SrCa2Mg9 [R-3m]
functional: PBEsol
lattice parameter a: 6.213 Å
length of lattice vector c: 29.58 Å

monoclinic Al<sub>7</sub>InB<sub>2</sub>N<sub>4</sub>As<sub>6</sub> [Pm]
functional: TM
density of states within about 0.4 eV of the Fermi energy: 0.189 states/eV per atom

monoclinic YWO<sub>4</sub> [C2/c], (010) face, 16.4 Å thin film
functional: SevenNet-0 (machine-learned potential)
surface energy per unit area: 0.51 J m-2

hexagonal Co<sub>4</sub>PtNi [P6/mmm], (11-20) face, 8.0 Å thin film
functional: r²SCAN
surface energy per unit area: 2.17 J m-2

rhombohedral ordered InP<sub>0.25</sub>Sb<sub>0.75</sub> [R3m], (11-20) face, 9.0 Å thin film
functional: r2SCAN+D3(BJ)
VBM depth below vacuum: 4.93 eV

rhombohedral Cu<sub>7</sub>Al<sub>6</sub> [R-3m]
functional: EAM (force field)
V/N: 14.5 Å^3/atom

PbCdSnSe3 [C2]
functional: LAK
optical absorption threshold at 10 per micron: 1.571 eV
reflectance (589 nm): 46.54 %
refractive index at 589 nm: 4.899
optical constant k at λ = 589 nm: 1.362
refractive index at 193 nm: 1.202
optical constant k at λ = 193 nm: 1.636

Zn8SSeTe6 [Pmm2], v_{Te}× defect (site 1 of 3), 32-atom host supercell, chemical potentials taken from the elemental phases
functional: LDA
remark: doubtful: it includes the strain energy of another functional's geometry
ΔE<sub>f</sub>: 4.08 eV

Mg4Rh2AuCu [R-3m], neutral Mg vacancy (8-fold site), 32-atom cell
functional: r2SCAN+SOC
density of states within about 0.4 eV of the Fermi energy: 0.351 states/eV per atom

monoclinic GaAl<sub>3</sub>N<sub>3</sub>P [Cm], substitutional Si on the Al site (Si<sub>Al</sub>) (site 3 of 6), 1 out of 12
functional: PBEsol
substitutional energy: 1.92 eV

cubic SnGe<sub>4</sub>SiN<sub>8</sub> [F-43m], neutral antisite Si on the Ge sublattice (Si<sub>Ge</sub>), 28-atom supercell, referenced to the pure elements
functional: PBEsol
ΔE<sub>f</sub>: -2.28 eV

tetragonal LaSc<sub>2</sub>In<sub>3</sub> [P4/mmm]
functional: MACE-MPA-0 (machine-learned potential)
V/N: 25.3 Å^3/atom

tetragonal HfCo<sub>2</sub>Ga<sub>5</sub> [I4/mmm], (100) face, 5.9 Å thin film
functional: r²SCAN
magnetization M: 0.27 μB/atom

tetragonal Tl<sub>2</sub>MnSnTe<sub>4</sub> [I-42m], neutral antisite Te on the Sn sublattice (Te<sub>Sn</sub>), 32-atom supercell
functional: r²SCAN
remark: not the ground state
total spin magnetic moment of the cell: 20 Bohr magnetons
largest on-site spin moment: 4.523 Bohr magnetons

tetragonal Hf<sub>2</sub>VPt [P4/mmm]
functional: BLYP
density of states within about 0.2 eV of the Fermi energy: 0.992 states/eV per atom
avg. Fermi velocity v<sub>F</sub>: 3.644 10⁵ m/s

CsScS2 [R3m], (11-20) surface, 5.7 Å film
functional: LDA
remark: doubtful: it includes the strain energy of another functional's geometry
surface energy per unit area: 0.65 J m-2

Pd2Au3CuSn6 [P-3m1]
functional: PBEsol
remark: without LO-TO splitting
highest optical phonon frequency at Γ: 197 cm⁻¹

SrAu2Ga2Sn [P-3m1], (11-20) surface, 6.8 Å film
functional: HSE06
density of states within about 0.2 eV of the Fermi energy: 0.300 states/eV per atom

monoclinic strontium pyroniobate (Sr<sub>2</sub>Nb<sub>2</sub>O<sub>7</sub>) [C2/m], (110) face, 5.6 Å thin film
functional: r²SCAN
computed E<sub>g</sub>: 4.48 eV
experiment: bulk Sr2Nb2O7 (layered perovskite, Cmc21): band gap 3.9 eV

Rb4PtAs2 [C2/m]
functional: PBEsol
V/N: 38.8 Å^3/atom

monoclinic Sr<sub>4</sub>CrFeO<sub>6</sub> [C2/m]
functional: MACE-MPA-0 (machine-learned potential)
remark: not the ground state
Debye characteristic temperature from elastic data: 407.8 K

ZrMoSi [Pnma]
functional: PBEsol
V/N: 16.5 Å^3/atom

AuCu5Sn5Bi [P1], neutral Au interstitial, 24-atom cell
functional: r2SCAN-L
density of states within about 0.4 eV of the Fermi energy: 0.350 states/eV per atom

hexagonal La<sub>2</sub>Pt<sub>8</sub>NiPd [P-6m2]
functional: WC
V/N: 17.9 Å^3/atom